DFT results

* Ta$_2$NbSi$_6$ in No. 21, neutral niobium monovacancy, 36 atoms/cell: r2SCAN meta-GGA average displacement of first-nearest-neighbor atoms away from the defect site -0.087 Å, maximum host-atom displacement 0.158 Å
* In6GaSb7 in R3m, neutral In-on-Sb antisite (site 5 of 7), 42-atom cell, from the pure elements: DFT (PBE) formation energy E$_f$ 1.27 eV